Calculated properties

VLiCs$_2$Cl$_6$ (P$\bar{3}$m1) by r2SCAN+U+rVV10 -> in-plane (ab) hole effective mass 46 m₀
Mn$_2$TeO$_6$ (Pbcm) by r2SCAN+U -> hole effective mass along the c axis 1.8 m₀, a-axis hole mass m$_h$,a 3.0 m₀, b-axis hole mass m$_h$,b 4.8 m₀
silver aluminum selenide (AgAlSe$_2$) (R$\bar{3}$m) by DFT (r2SCAN) -> in-plane (ab) hole effective mass 0.46 m₀, hole effective mass along the c axis 1.1 m₀
K3Pr2HoSe6 (C2/m) by r2SCAN+rVV10 -> a-axis hole mass m$_h$,a 0.54 m₀, b-axis hole mass m$_h$,b 0.54 m₀, hole effective mass perpendicular to the ab plane 2.8 m₀
SrZn(OH)$_4$·H$_2$O (P$\bar{1}$) by DFT (r2SCAN) -> hole effective mass m$_h$* at 36° from the (100) normal 4.2 m₀, m$_h$ at 39° to the (001) plane normal 6.8 m₀, m$_h$ at 28° to [100] 9.0 m₀
brackebuschite (Pb$_2$MnV$_2$O$_9$H) by r2SCAN+U -> b-axis hole mass m$_h$,b 1.6 m₀, a-axis hole mass m$_h$,a 32 m₀
Cs3RbAu2As2 (Pm) by r2SCAN+rVV10 -> m$_h$* at 3° from [10$\bar{1}$] 0.96 m₀, b-axis hole mass m$_h$,b 1.7 m₀, [101] hole mass 3.0 m₀
RbZnScF6 (Imma) by DFT (r2SCAN) -> a-axis hole mass m$_h$,a 1.2 m₀